When SrCu2S2 (Pnma, No. 62) is calculated with DFT-r2SCAN, the electron effective mass along b is 0.22 m₀, the electron effective mass along the c axis is 0.32 m₀ and the electron effective mass along a is 0.44 m₀.